{"compound": "gas-phase dissociative ionization e⁻ + nHexNH2 → CH3CH2CH2CH2CH2 + CH2NH2⁺ + 2 e⁻", "system": "parent molecule: hexylamine", "method": "PBE0-D3(BJ)//ωB97X-D3(BJ)", "thermochemical reaction threshold ΔE(0 K) [eV]": 9.70}
{"compound": "the gas-phase dissociative electron attachment e⁻ + Al(vinyl)2 → Al(vinyl) + C2H3⁻", "method": "PBE0-D3(BJ)//ωB97X-D3(BJ)", "remark": "not checked against measurements", "thermochemical reaction threshold ΔE(0 K) [eV]": 1.79}
{"compound": "dissociation of an isolated WF₂Cl₄ molecule into WF₂Cl₃ and Cl⁻ upon capture of a free electron", "method": "B2GP-PLYP-D3(BJ)//ωB97X-D3(BJ)", "remark": "not checked against measurements", "thermochemical reaction threshold ΔE(0 K) [eV]": -0.96}
{"compound": "gas-phase dissociative electron attachment e⁻ + triaz → (CH3)2CHNNN⁻ + iPr", "system": "parent molecule: the neutral radical of the 1,3-diisopropyltriazenido ligand", "method": "PBE0-D3(BJ)//ωB97X-D3(BJ)", "remark": "not checked against measurements", "thermochemical reaction threshold ΔE(0 K) [eV]": 0.62}
{"compound": "gas-phase dissociative ionization e⁻ + ZrH(NHMe)3 → Zr(NHMe)3⁺ + H + 2 e⁻", "method": "B2GP-PLYP-D3(BJ)//ωB97X-D3(BJ)", "remark": "not checked against measurements", "thermochemical reaction threshold ΔE(0 K) [eV]": 8.44}
{"compound": "gas-phase ion-pair formation e⁻ + MoO2Cl(OEt) → MoO2(OEt)⁺ + Cl⁻ + e⁻", "method": "CCSD(T)//ωB97X-D3(BJ)", "remark": "not checked against measurements; some of this molecule's thresholds have a large triples correction", "thermochemical reaction threshold ΔE(0 K) [eV]": 9.19}
{"compound": "dissociation of an isolated MnO₃ molecule into MnO₂ and O⁻ upon capture of a free electron", "method": "B2GP-PLYP-D3(BJ)//ωB97X-D3(BJ)", "remark": "not checked against measurements; the double hybrid and the other functionals disagree; spin-contaminated", "thermochemical reaction threshold ΔE(0 K) [eV]": 5.01}
{"compound": "gas-phase dissociative ionization e⁻ + EtC≡CEt → CH3CH2CCCH2CH2⁺ (rearranged) + H + 2 e⁻", "system": "parent molecule: 3-hexyne", "method": "B2GP-PLYP-D3(BJ)//ωB97X-D3(BJ)", "remark": "this method's mean absolute error is over its lab check's limit", "thermochemical reaction threshold ΔE(0 K) [eV]": 10.73}
{"compound": "gas-phase ion-pair formation e⁻ + Zn(dmae) → Zn⁺ + dmae⁻ + e⁻", "system": "dmae: 2-dimethylaminoethoxo", "method": "r2SCAN-D4//ωB97X-D3(BJ)", "remark": "not checked against measurements", "thermochemical reaction threshold ΔE(0 K) [eV]": 9.51}
{"compound": "gas-phase dissociative electron attachment e⁻ + InH3(py) → InH2(py)⁻ (as loosely held pieces) + H", "system": "py: pyridine", "method": "PBE0-D3(BJ)//ωB97X-D3(BJ)", "remark": "not checked against measurements", "thermochemical reaction threshold ΔE(0 K) [eV]": 2.00}
{"compound": "gas-phase ion-pair formation e⁻ + SiMe2(NiPr2) → SiMe(NiPr2)⁺ + CH3⁻ + e⁻", "method": "ωB97M-V//ωB97X-D3(BJ)", "remark": "not checked against measurements", "thermochemical reaction threshold ΔE(0 K) [eV]": 9.17}
{"compound": "the gas-phase dissociative electron attachment e⁻ + SiH(NHtBu)2 → Si(NHtBu)2 + H⁻", "method": "PBE0-D3(BJ)//ωB97X-D3(BJ)", "remark": "not checked against measurements", "thermochemical reaction threshold ΔE(0 K) [eV]": 1.19}
{"compound": "the gas-phase dissociative ionization e⁻ + MoO2(NEtMe) → MoO2⁺ + NEtMe + 2 e⁻", "method": "PBE0-D3(BJ)//ωB97X-D3(BJ)", "remark": "not checked against measurements", "thermochemical reaction threshold ΔE(0 K) [eV]": 12.48}
{"compound": "the gas-phase dissociative electron attachment e⁻ + CH2=CMeCOOMe → CH3C(CH2)CO2 + CH3⁻", "system": "parent molecule: methyl methacrylate", "method": "ωB97M-V//ωB97X-D3(BJ)", "remark": "not checked against measurements", "thermochemical reaction threshold ΔE(0 K) [eV]": 3.71}
{"compound": "gas-phase dissociative electron attachment e⁻ + CuH(vtms) → Cu(vtms)⁻ (as loosely held pieces) + H", "system": "vtms: vinyltrimethylsilane", "method": "B2GP-PLYP-D3(BJ)//ωB97X-D3(BJ)", "remark": "not checked against measurements", "thermochemical reaction threshold ΔE(0 K) [eV]": 2.63}
{"compound": "dissociation of an isolated MoOBr₂ molecule into MoBr₂ and O⁻ upon capture of a free electron", "method": "r2SCAN-D4//ωB97X-D3(BJ)", "remark": "not checked against measurements", "thermochemical reaction threshold ΔE(0 K) [eV]": 5.26}
{"compound": "gas-phase ion-pair formation e⁻ + BH2(NHMe) → BH(NHMe)⁺ + H⁻ + e⁻", "method": "ωB97M-V//ωB97X-D3(BJ)", "remark": "not checked against measurements", "thermochemical reaction threshold ΔE(0 K) [eV]": 10.30}
{"compound": "gas-phase dissociative electron attachment e⁻ + BBr3(OMe2) → BBr3⁻ + Me2O", "method": "B2GP-PLYP-D3(BJ)//ωB97X-D3(BJ)", "remark": "not checked against measurements", "thermochemical reaction threshold ΔE(0 K) [eV]": -0.28}
{"compound": "gas-phase dissociative ionization e⁻ + InMe2(OSiMe3) → InMe2⁺ + OSiMe3 + 2 e⁻", "method": "B2GP-PLYP-D3(BJ)//ωB97X-D3(BJ)", "remark": "not checked against measurements", "thermochemical reaction threshold ΔE(0 K) [eV]": 10.10}
{"compound": "gas-phase dissociative ionization e⁻ + TaF4(OtBu) → TaF3(OtBu) + F⁺ + 2 e⁻", "method": "PBE0-D3(BJ)//ωB97X-D3(BJ)", "remark": "not checked against measurements", "thermochemical reaction threshold ΔE(0 K) [eV]": 23.38}
{"compound": "dissociative (e,2e) reaction of gas-phase WI₅ leading to neutral WI₄ and the I⁺ ion", "method": "CCSD(T)//ωB97X-D3(BJ)", "remark": "not checked against measurements; includes a large, rough spin-orbit shift", "thermochemical reaction threshold ΔE(0 K) [eV]": 11.37}
{"compound": "dissociative (e,2e) reaction of gas-phase CrO₃ leading to neutral CrO₂ and the O⁺ ion", "method": "PBE0-D3(BJ)//ωB97X-D3(BJ)", "remark": "not checked against measurements; the double hybrid and the other functionals disagree", "thermochemical reaction threshold ΔE(0 K) [eV]": 17.79}
{"compound": "gas-phase DEA pathway of In(SH)₃ with In(SH)₂⁻ as the ionic fragment and SH as the neutral fragment", "method": "CCSD(T)//ωB97X-D3(BJ)", "remark": "not checked against measurements", "thermochemical reaction threshold ΔE(0 K) [eV]": 0.38}
{"compound": "gas-phase dissociative ionization e⁻ + Ir(MeCp)(cod) → Ir(cod) + MeCp⁺ + 2 e⁻", "system": "cod: 1,5-cyclooctadiene", "method": "B2GP-PLYP-D3(BJ)//ωB97X-D3(BJ)", "remark": "not checked against measurements; a ground state's spin is unsure", "thermochemical reaction threshold ΔE(0 K) [eV]": 13.12}